Crystal	Space group	Case	Theory	Result
Zr3Ti2NbN6	P3m1	C substituting for N (site 3 of 6), 4.17% C	r2SCAN	cell parameter a 3.149 Å; cell length c 15.40 Å; ⟨d⟩ from the doped site to its 6 NNs 2.193 Å; relative change in volume per atom 0.360 %
Cd1 F6 Rh1	R-3	neutral point defect O<sub>i</sub>, 32-atom host supercell, chemical potentials taken from the elemental phases	SevenNet-0 (machine-learned potential)	defect formation enthalpy ΔH<sub>f</sub> 1.66 eV
Cs2LiSb	Cmcm	-	PET-MAD-S 1.6+D3(BJ) (machine-learned potential)	bulk modulus 13 GPa
Hf1 Pt1 S2 Se2	P3m1	point defect Te<sub>Se</sub> (next to 3 Pt), site fraction 1/8	SevenNet-l3i5+D3(BJ) (machine-learned potential)	ΔE<sub>sub</sub> 0.22 eV